First-principles data

According to r2SCAN, ZrCo4Ga (No. 216) has a colour CIELAB (L*) of 83, a colour CIELAB (a*) of -1, a colour CIELAB (b*) of 5 and a colour CIELAB (C*) of 5.

At the r2SCAN level, Tl2TcClF5 (No. 107) shows a hole mass (in the ab plane) of 6.0 m_e.

According to r2SCAN, Pt2O3F2 (P-1) has a resistivity times mean free path along worst axis of 112 ×10⁻¹⁶ Ω m² and a spin polarisation of current of -25 %.

According to r2SCAN+rVV10, ordered CsK0.5Li0.5Se (No. 72) has an energy above hull of 45 meV/atom, a cohesive energy of 2.91 eV/atom and a density of 3.87 g/cm³.

According to r2SCAN, EuCo2Ga3 (No. 63) has a field gradient Vzz (Eu) of -11.7 ×10²¹ V/m², a field gradient's asymmetry (Eu) of 0.02, a quadrupole coupling size (Eu) of 255 MHz, a highest NQR line (Eu) of 76.4 MHz, a field gradient Vzz (Co) of 1.22 ×10²¹ V/m² and a field gradient's asymmetry (Co) of 0.63.

According to r2SCAN, CaNiAl5 (P4/mmm) has an electrons per atom (filled shells, Ni 3d) of 8.9, a band centre from the Fermi level (filled shells, Ni 3d) of -2.74 eV, an electrons per atom (filled shells, Al 3p) of 2.3 and a band centre from the Fermi level (filled shells, Al 3p) of -3.29 eV.

According to r2SCAN, Sn13O10F6 (No. 15) has an energy above hull of 76 meV/atom, a cohesive energy of 4.26 eV/atom, a density of 4.93 g/cm³ and a formation energy with spin-orbit coupling of -1.628 eV/atom.

According to r2SCAN+rVV10, Ra2ZnBi2 (Ibam) has a mean electron effective mass of 0.61 electron masses.

At the HSE06 level, Pb2CoPuO8 (No. 10) shows a calculated least direct gap of 2.48 eV.

According to r2SCAN, Mg2In7 (P-31m) has a mean Bader basin volume (Mg) of 9.2 Å³ and a mean Bader basin volume (In) of 29.4 Å³.

At the r2SCAN level, AlPO4 (P-1) shows a nearest neighbours (P–O) of 1.52 Å and a nearest neighbours (Al–O) of 1.73 Å.

According to r2SCAN, Na3Ca2SbO6 (Fddd) has an electron density of states mass of 0.43 m_e, an effective density of conduction states at 300 K of 7.2e+18 per cm³, a distance to the next conduction band of 1.28 eV, a hole mass of 4.0 m_e, a hole density of states mass of 6.7 m_e and an effective density of valence states at 300 K of 4.3e+20 per cm³.